Compound & System & Functional & Shortest intermolecular H···H contact (molecule to inhibitor) [Å] & Height of the precursor's Hf relative to the undisturbed layer's topmost non-H atom [Å] & Total Bader charge of the adsorbed molecule [e] \\
\hline
clean (111) surface of copper & (cyclopentadienyl)tris(dimethylamido)hafnium adsorbed on a full inhibitor layer of butylamine (bound by BuNH2 → C4H10N* + ½ H2; 6.1 per nm²), less one molecule per cell,, surface cell area 1.48 nm² & r2SCAN+rVV10 & 2.19 & 3.4 & 0.00 \\